[r²SCAN] HfO2 in P42/nmc, Rh on Hf's site: Bader charge of the Rh atom (defect charge -3) = 0.51 e
[r²SCAN+rVV10] bare Ru(0001), band of the antisymmetric C-H stretch of CH3 bonded to C (4 modes per cell) at the reacting site before the step ZnEt* → Zn* + Et* (earlier: ZnEt2 dissociates at its bond to Et), 1.0 nm² cell (remark: such values missed their lab check in r2SCAN+rVV10): harmonic wavenumber of the band's lowest mode = 3040 cm-1, harmonic wavenumber of the band's highest mode = 3098 cm-1
[rev-vdW-DF2] the reaction SiH3CH3* → SiH2CH3* + H* on Si-terminated TaSi2(10-12) precovered with 3.9 N(CH3)2 per nm², 1.53 nm² cell (remark: the surface itself rearranges; the layer rearranges into a higher form than its reference, and a lower one may exist; getting through the layer probably has a higher barrier): Si-H distance in the transition state (breaking bond) = 2.14 Å, magnitude of the transition state's imaginary frequency (rigid slab) = 303 cm-1, net Bader charge on the adsorbate in the transition state = -0.64 e, zero-point correction to the forward barrier = -0.06 eV
[r²SCAN+rVV10] H-covered 4H-SiC(11-20), neutral P atom on C's site, 1.07 nm² cell (remark: charges from the smooth valence density): Bader charge of the P atom (in the top atomic layer) = -1.05 e, Bader charge of the P atom (in the second atomic layer) = -1.88 e, Bader charge of the P atom (in the third atomic layer) = -2.00 e, Bader charge of the P atom (in the fourth atomic layer) = -2.01 e, Bader charge of the P atom (in the fifth atomic layer) = -2.01 e, Bader charge of the P atom (in the top atomic layer, without that site's H) = -1.69 e